Calculated properties

Crystal; System; Method; Remark; Result
amorphous In-Ga-Zn oxide (In:Ga:Zn = 1:1:2); Zn atom (bonded to 4 O at 1.94 to 2.08 Å), defect-free, quenched sample 2; r2SCAN with semicore states; "such values missed their lab check; a learned potential made the glass"; quadrupole coupling C_Q of ⁶⁷Zn 24.4 MHz
amorphous InGaZnO_x (In/Ga/Zn molar ratio 5/1/6); Zn atom (bonded to 4 O at 1.95 to 2.09 Å), quenched, defect-free, sample ID 1; LAK on r2SCAN geometries; "such values missed their lab check; a learned potential made the glass"; quadrupole coupling C_Q of ⁶⁷Zn 22.2 MHz
amorphous InGaZnO_x (In/Ga/Zn molar ratio 1/2/1); Zn atom (bonded to 4 O at 1.89 to 2.00 Å), quenched, defect-free, sample ID 2; r2SCAN; "such values missed their lab check; a learned potential made the glass; the sign means little, as η is near 1"; "quadrupole coupling C_Q of ⁶⁷Zn -12.0 MHz; field-gradient asymmetry η 0.96"
amorphous InGaZnO_x (In/Ga/Zn molar ratio 2/1/1); "Zn atom (bonded to 5 O; to 4 O without the defect; 3.25 Å from the defect) at an O vacancy holding two H (charge +2; as one H on metal and a hydroxyl; the missing O was bonded to 1 In, 1 Ga and 2 Zn; nearest metals In at 1.8 Å, Zn at 2.0 Å, Zn at 2.2 Å, Ga at 2.4 Å and Zn at 3.6 Å)"; HSE06 on r2SCAN geometries; "such values missed their lab check; a learned potential made the glass; the sign means little, as η is near 1"; quadrupole coupling C_Q of ⁶⁷Zn -27.9 MHz
amorphous In-Zn-O with In:Zn = 1:1; "Zn atom (bonded to 4 O; 3.17 Å from the defect) at interstitial H (charge +1; as a hydroxyl; nearest metals Zn at 2.5 Å, Zn at 2.5 Å, In at 2.8 Å, In at 2.9 Å and In at 3.1 Å)"; r2SCAN; "such values missed their lab check; a learned potential made the glass"; "quadrupole coupling C_Q of ⁶⁷Zn 21.4 MHz; field-gradient asymmetry η 0.50"
amorphous Ga-Zn-O with Ga:Zn = 2:1; "Zn atom (neighbours O at 1.89, 1.91, 2.05 and 2.05 Å; nearest metal Ga at 2.80 Å; 3.63 Å from the defect) at an O vacancy (charge +2; the missing O was bonded to 2 Ga and 2 Zn; nearest metals Ga at 1.8 Å, Zn at 2.3 Å, Zn at 2.6 Å, Ga at 2.6 Å and Zn at 3.0 Å)"; r2SCAN; "such values missed their lab check; a learned potential made the glass; includes a lasting rearrangement of the glass"; "quadrupole coupling C_Q of ⁶⁷Zn -25.8 MHz; field-gradient asymmetry η 0.71"
amorphous Ga-Zn-O with Ga:Zn = 1:2; Zn atom (bonded to 4 O at 1.96 to 2.03 Å), quenched, defect-free, sample ID 2; r2SCAN with semicore states; "such values missed their lab check; a learned potential made the glass"; quadrupole coupling C_Q of ⁶⁷Zn -15.1 MHz
amorphous InGaZnO_x (In/Ga/Zn molar ratio 2/1/2); "Zn atom (bonded to 5 O; 2.95 Å from the defect) at an O vacancy holding one H (charge +1; as H on metal; the missing O was bonded to 2 Ga and 1 Zn; nearest metals Ga at 1.8 Å, Zn at 2.1 Å, Ga at 2.3 Å, Zn at 2.9 Å and In at 3.2 Å)"; r2SCAN; "such values missed their lab check; a learned potential made the glass"; "quadrupole coupling C_Q of ⁶⁷Zn -18.4 MHz; field-gradient asymmetry η 0.42"
amorphous In-Zn-O with In:Zn = 1:3; Zn atom (bonded to 4 O at 1.96 to 2.00 Å), quenched, defect-free, sample ID 4; r2SCAN with semicore states; "such values missed their lab check; a learned potential made the glass"; quadrupole coupling C_Q of ⁶⁷Zn -12.7 MHz
amorphous In-Ga-Zn oxide (In:Ga:Zn = 5:1:3); "Zn atom (bonded to 5 O; 3.88 Å from the defect) at interstitial H (charge +1; as a hydroxyl; nearest metals Zn at 2.3 Å, Zn at 2.6 Å, In at 2.6 Å, In at 2.6 Å and Ga at 2.8 Å)"; r2SCAN; "such values missed their lab check; a learned potential made the glass; the sign means little, as η is near 1"; "quadrupole coupling C_Q of ⁶⁷Zn 19.1 MHz; field-gradient asymmetry η 0.91"
amorphous InGaZnO_x (In/Ga/Zn molar ratio 1/3/2); "Zn atom (bonded to 5 O; 3.99 Å from the defect) at an O vacancy holding two H (charge +2; as one H on metal and a hydroxyl; the missing O was bonded to 2 In, 1 Ga and 1 Zn; nearest metals Ga at 1.7 Å, In at 2.2 Å, Zn at 2.6 Å, In at 2.7 Å and Ga at 3.7 Å)"; HSE06 on r2SCAN geometries; "such values missed their lab check; a learned potential made the glass"; quadrupole coupling C_Q of ⁶⁷Zn 16.3 MHz
amorphous Ga-Zn-O with Ga:Zn = 1:5; Zn atom (bonded to 4 O at 1.87 to 2.11 Å), quenched, defect-free, sample ID 2; LAK on r2SCAN geometries; "such values missed their lab check; a learned potential made the glass; the sign means little, as η is near 1"; quadrupole coupling C_Q of ⁶⁷Zn 22.9 MHz
InGaZnO4 with an amorphous structure; "Zn atom (bonded to 4 O; 3.76 Å from the defect) at an O vacancy holding one H (charge +1; as H on metal; the missing O was bonded to 1 Ga and 3 Zn; nearest metals Zn at 1.8 Å, Zn at 1.9 Å, Zn at 2.6 Å, Ga at 3.0 Å and In at 3.4 Å)"; LAK on r2SCAN geometries; "such values missed their lab check; a learned potential made the glass"; quadrupole coupling C_Q of ⁶⁷Zn 29.1 MHz
amorphous InGaZnO_x (In/Ga/Zn molar ratio 1/1/4); "Zn atom (bonded to 6 O; to 4 O without the defect; 2.66 Å from the defect) at interstitial H (charge -1; as a hydroxyl; nearest metals Zn at 2.2 Å, Zn at 2.7 Å, In at 2.7 Å, Zn at 2.7 Å and Zn at 2.8 Å)"; LAK on r2SCAN geometries; "such values missed their lab check; a learned potential made the glass; it may ionize in a larger cell; metals trap two of the electrons, and in HSE06 such forms are almost never as stable as charge +1; the sign means little, as η is near 1"; quadrupole coupling C_Q of ⁶⁷Zn 24.0 MHz
amorphous In-Zn oxide (In:Zn = 1:5); "Zn atom (bonded to 4 O; 3.62 Å from the defect) at an O vacancy holding two H (charge +2; as one H on metal and a hydroxyl; the missing O was bonded to 3 In; nearest metals In at 2.1 Å, In at 2.2 Å, In at 2.9 Å, Zn at 3.5 Å and In at 3.6 Å)"; r2SCAN; "such values missed their lab check; a learned potential made the glass"; "quadrupole coupling C_Q of ⁶⁷Zn 23.0 MHz; field-gradient asymmetry η 0.57"
amorphous InGaZnO_x (In/Ga/Zn molar ratio 2/1/3); "Zn atom (bonded to 4 O and 1 H; to 4 O without the defect; 1.86 Å from the defect) at interstitial H (charge -1; as H on metal; nearest metals Zn at 1.6 Å, Zn at 1.9 Å, Zn at 2.1 Å, Zn at 2.3 Å and Zn at 3.0 Å)"; LAK on r2SCAN geometries; "such values missed their lab check; a learned potential made the glass; usually not the lowest form at this charge"; quadrupole coupling C_Q of ⁶⁷Zn 16.0 MHz
amorphous Ga-Zn-O with Ga:Zn = 1:1; "Zn atom (bonded to 4 O; 3.23 Å from the defect) at an O vacancy holding one H (charge +1; as H on metal; the missing O was bonded to 3 Ga; nearest metals Ga at 1.7 Å, Ga at 2.0 Å, Ga at 2.7 Å, Zn at 3.2 Å and Zn at 3.2 Å)"; LAK on r2SCAN geometries; "such values missed their lab check; a learned potential made the glass"; quadrupole coupling C_Q of ⁶⁷Zn -27.0 MHz
amorphous InGaZnO_x (In/Ga/Zn molar ratio 2/2/1); "Zn atom (bonded to 4 O; 2.30 Å from the defect) at interstitial H (charge -1; as a hydroxyl; nearest metals Zn at 2.3 Å, Ga at 2.4 Å, Ga at 2.4 Å, In at 2.8 Å and In at 2.9 Å)"; r2SCAN; "such values missed their lab check; a learned potential made the glass; it may ionize in a larger cell; metals trap two of the electrons, and in HSE06 such forms are almost never as stable as charge +1"; "quadrupole coupling C_Q of ⁶⁷Zn -23.5 MHz; field-gradient asymmetry η 0.30"
amorphous InGaZnO_x (In/Ga/Zn molar ratio 3/1/2); "Zn atom (bonded to 3 O; to 4 O without the defect; 1.58 Å from the defect) at an O vacancy (charge 0; the missing O was bonded to 3 In and 1 Zn; nearest metals Zn at 1.6 Å, In at 1.9 Å, In at 2.5 Å, In at 2.9 Å and In at 3.1 Å)"; LAK on r2SCAN geometries; "such values missed their lab check; a learned potential made the glass; it may ionize in a larger cell"; quadrupole coupling C_Q of ⁶⁷Zn 22.6 MHz
amorphous In-Zn oxide (In:Zn = 2:1); "Zn atom (bonded to 4 O; 3.89 Å from the defect) at an O vacancy holding one H (charge +1; as H on metal; the missing O was bonded to 3 In and 1 Zn; nearest metals Zn at 1.8 Å, In at 2.1 Å, In at 2.3 Å, In at 2.6 Å and In at 3.4 Å)"; HSE06 on r2SCAN geometries; "such values missed their lab check; a learned potential made the glass"; quadrupole coupling C_Q of ⁶⁷Zn -18.0 MHz
amorphous InGaZnO_x (In/Ga/Zn molar ratio 1/3/6); Zn atom (bonded to 5 O at 2.00 to 2.21 Å), quenched, defect-free, sample ID 1; LAK on r2SCAN geometries; "such values missed their lab check; a learned potential made the glass; the sign means little, as η is near 1"; quadrupole coupling C_Q of ⁶⁷Zn -19.4 MHz
amorphous InGaZnO_x (In/Ga/Zn molar ratio 3/1/1); "Zn atom (bonded to 4 O; to 5 O without the defect; 2.58 Å from the defect) at an O vacancy holding one H (charge +1; as H on metal; the missing O was bonded to 2 In and 2 Zn; nearest metals Zn at 1.8 Å, In at 2.2 Å, Zn at 2.6 Å, In at 3.1 Å and Ga at 3.1 Å)"; HSE06 on r2SCAN geometries; "such values missed their lab check; a learned potential made the glass"; quadrupole coupling C_Q of ⁶⁷Zn 11.2 MHz
amorphous In-Zn oxide (In:Zn = 1:2); "Zn atom (bonded to 4 O; to 5 O without the defect; 2.33 Å from the defect) at interstitial H (charge -1; as H on metal; nearest metals Zn at 1.6 Å, Zn at 1.8 Å, Zn at 2.3 Å, Zn at 3.1 Å and In at 3.3 Å)"; r2SCAN; "such values missed their lab check; a learned potential made the glass; usually not the lowest form at this charge; includes a lasting rearrangement of the glass"; "quadrupole coupling C_Q of ⁶⁷Zn 17.7 MHz; field-gradient asymmetry η 0.69"
amorphous InGaZnO_x (In/Ga/Zn molar ratio 2/3/1); Zn atom (bonded to 5 O at 1.97 to 2.22 Å), quenched, defect-free, sample ID 1; r2SCAN; "such values missed their lab check; a learned potential made the glass"; "quadrupole coupling C_Q of ⁶⁷Zn -17.4 MHz; field-gradient asymmetry η 0.64"